Computed values

HSE06 (relaxed in HSE06) predicts that interstitial O in amorphous InGaZnO4 (at a site where it rests at charge 0 as a peroxide ion, with O bonded to Ga at 1.86 Å, and O bonded to Zn at 2.01 Å, In at 2.15 Å, Fermi level at the conduction band minimum, against ½O2) (remark: a learned potential made the glass; not checked against measurements, and a related check on crystals missed; one site in one model) has a formation energy of the defect in the 0 charge state of 0.80 eV, a formation energy of the defect in the -1 charge state of 0.27 eV and a formation energy of the defect in the -2 charge state of -1.14 eV.
RPBE//rev-vdW-DF2 predicts that H adatom on the Rh(111) surface with an initial CO areal density of 7.9 nm⁻² (1.01 nm² cell) (remark: the same calculation in rev-vdW-DF2 missed its lab check on clean surfaces) has an energy of formation from H<sub>2</sub>(g) of -0.18 eV and a shift in adsorption energy vs. the clean surface (positive if weaker) of 0.19 eV.
r2SCAN+rVV10//rev-vdW-DF2 gives atomic Si adsorbed on Ir(111) (remark: the same calculation in rev-vdW-DF2 missed its lab check) a formation energy (reference species: SiH<sub>4</sub>(g), H<sub>2</sub>(g)) of -1.70 eV.
optB88-vdW//rev-vdW-DF2 gives adsorbed SiOC(CH<sub>3</sub>)(CHC(CH<sub>3</sub>)(O)) on Ru(10-15) (remark: the same calculation in rev-vdW-DF2 missed its lab check) a formation energy relative to CH<sub>4</sub>(g), H<sub>2</sub>O(g), SiH<sub>4</sub>(g) and H<sub>2</sub>(g) of 0.89 eV.